Simulation summary

Compound & Symmetry & Theory & Modulus of elasticity in shear [GPa] & Young modulus [GPa] \\
\hline
HfCu6Zn2Ga4 & Immm & r2SCAN & 72 & 183 \\
NaTaO2 & P63/mmc & r2SCAN & 119 & 291 \\